{"compound": "PdAu₇Ag₄", "space_group": "P1̄", "method": "r²SCAN+D3(BJ)-ATM", "electronic density of states near the Fermi level (within about 0.4 eV) [states/eV per atom]": 0.262}
{"compound": "Au2ZnGa2", "space_group": "P63/mmc", "system": "Cu substituting for Au, 1 in 12", "method": "r²SCAN+SOC", "electronic density of states near the Fermi level (within about 0.4 eV) [states/eV per atom]": 0.343}